Simulation summary

Q: What does B2GP-PLYP-D3(BJ)//ωB97X-D3(BJ) give for gaseous Sn(iPr)(NMe2)3 (name: tris(dimethylamido)(isopropyl)tin) (remark: not checked against measurements)?
A: The vertical ionization energy is 7.24 eV, the ionization energy (adiabatic) is 6.90 eV, the adiabatic EA is 0.01 eV and the anion vertical electron detachment energy (VEDE) is 1.13 eV.

Task: estimate the r²SCAN-D4//ωB97X-D3(BJ) result for gaseous Sc(OH) (name: hydroxoscandium) (remark: not checked against measurements; not a one-electron transition, so may not be a spectrum's first strong band).
Answer: vertical ionization energy 6.03 eV

Q: What does CCSD(T)//ωB97X-D3(BJ) give for gaseous PS2 (name: phosphorus disulfide) (remark: not checked against measurements)?
A: The vertical ionization energy is 9.26 eV, the adiabatic ionization energy (rearranged cation) is 8.49 eV, the vertical electron affinity is 2.59 eV, the adiabatic EA is 3.09 eV and the anion vertical electron detachment energy (VEDE) is 3.32 eV.

Task: estimate the ωB97M-V//ωB97X-D3(BJ) result for gaseous AsS (name: arsenic monosulfide) (remark: not checked against measurements).
Answer: vertical ionization energy 7.94 eV, ionization energy (adiabatic) 7.85 eV, vertical electron affinity 1.44 eV, adiabatic EA 1.61 eV and anion vertical electron detachment energy (VEDE) 1.74 eV

Task: estimate the B2GP-PLYP-D3(BJ)//ωB97X-D3(BJ) result for gaseous Ba(OH)2 (name: dihydroxobarium) (remark: not checked against measurements; an electronic state is unsure).
Answer: vertical ionization energy 9.32 eV

Q: What does PBE0-D3(BJ)//ωB97X-D3(BJ) give for gaseous CF2BrCF2Br (name: 1,2-dibromotetrafluoroethane)?
A: The vertical ionization energy is 10.86 eV and the ionization energy (adiabatic) is 10.28 eV.

Task: estimate the B2GP-PLYP-D3(BJ)//ωB97X-D3(BJ) result for gaseous Ga(CF3)2 (name: bis(trifluoromethyl)gallium) (remark: not checked against measurements).
Answer: vertical ionization energy 9.15 eV, ionization energy (adiabatic) 7.96 eV, vertical electron affinity 2.15 eV, adiabatic EA 2.79 eV and anion vertical electron detachment energy (VEDE) 3.37 eV

Task: estimate the ωB97M-V//ωB97X-D3(BJ) result for gaseous VH2 (name: vanadium dihydride) (remark: not checked against measurements; spin-contaminated).
Answer: vertical ionization energy 8.27 eV

Q: What does CCSD(T)//ωB97X-D3(BJ) give for gaseous TaCl2(OEt) (name: dichloro(ethoxo)tantalum) (remark: not checked against measurements)?
A: The vertical ionization energy is 6.96 eV, the ionization energy (adiabatic) is 6.86 eV, the vertical electron affinity is 0.54 eV, the adiabatic EA is 0.78 eV and the anion vertical electron detachment energy (VEDE) is 1.20 eV.

Task: estimate the ωB97M-V//ωB97X-D3(BJ) result for gaseous Zn(NMe2)2 (name: bis(dimethylamido)zinc) (remark: not checked against measurements).
Answer: vertical ionization energy 7.66 eV and ionization energy (adiabatic) 7.40 eV

Q: What does r²SCAN-D4//ωB97X-D3(BJ) give for gaseous AlEtCl2 (name: dichloro(ethyl)aluminium) (remark: this method's mean absolute error is over its lab check's limit)?
A: The vertical ionization energy is 10.07 eV.

Q: What does ωB97M-V//ωB97X-D3(BJ) give for gaseous InClI2 (name: chlorodiiodoindium) (remark: not checked against measurements)?
A: The vertical ionization energy is 9.86 eV, the ionization energy (adiabatic) is 9.53 eV and the adiabatic EA is 2.44 eV.

Task: estimate the CCSD(T)//ωB97X-D3(BJ) result for gaseous SrF2 (name: strontium difluoride) (remark: not checked against measurements).
Answer: vertical ionization energy 11.71 eV, ionization energy (adiabatic) 10.68 eV, vertical electron affinity 0.67 eV, adiabatic EA 0.75 eV and anion vertical electron detachment energy (VEDE) 0.88 eV

Q: What does ωB97M-V//ωB97X-D3(BJ) give for gaseous InMe3(CO) (name: carbonyltrimethylindium) (remark: not checked against measurements)?
A: The vertical ionization energy is 8.90 eV, the ionization energy (adiabatic) is 7.90 eV, the adiabatic EA is 0.38 eV and the anion vertical electron detachment energy (VEDE) is 1.35 eV.

Q: What does B2GP-PLYP-D3(BJ)//ωB97X-D3(BJ) give for gaseous SnMe3(NHtBu) (name: (tert-butylamido)trimethyltin) (remark: not checked against measurements)?
A: The vertical ionization energy is 7.89 eV and the ionization energy (adiabatic) is 7.31 eV.

Task: estimate the B2GP-PLYP-D3(BJ)//ωB97X-D3(BJ) result for gaseous GaMe3(SMe2) (name: (dimethyl sulfide)trimethylgallium) (remark: not checked against measurements).
Answer: vertical ionization energy 8.77 eV, ionization energy (adiabatic) 7.69 eV and adiabatic electron affinity (AEA) with the anion as a loose complex of fragments 0.14 eV